Simulation summary

Within r2SCAN meta-GGA, interstitial hydrogen in amorphous gallium zinc oxide (Ga:Zn = 1:5) (28 sampled sites that can trap electrons, Fermi level at the conduction band minimum) (remark: a learned potential made the glass) is found to have a sites stable in the +1 charge state, as a share of all sites of 100 %.
Al(EtCp)Cl2 adsorbed on Al/Ni-terminated NiAl(110) was studied in r2SCAN+rVV10//rev-vdW-DF2 (remark: the same calculation in rev-vdW-DF2 missed its lab check on binding energies), where its ΔG_ads (harmonic approximation, 200 °C, 10 Pa) equals -0.42 eV, its ΔG_ads (harmonic approximation, 300 °C, 10 Pa) equals -0.15 eV and its ΔG_ads (harmonic approximation, 400 °C, 10 Pa) equals 0.12 eV.